Computed values

According to one-shot HSE06 on r²SCAN+rVV10 orbitals and geometries, an unsupported (-111) nanosheet comprising 6 cationic layers of m-Hf$_{0.5}$Zr$_{0.5}$O$_{2}$ (P21/c) (Hf and Zr in alternate planes, with 2 H2O taken up on each face, doped with 1 La for Hf and 1 interstitial H per 44 Å² cell, dopants in the second cation layer at the face with the higher vacuum level before doping) (remark: the same calculation in r2SCAN+rVV10 missed its lab check) has a ΔE$_{seg}$ referenced to the film's central layers (negative if exothermic) of -0.146 eV per La.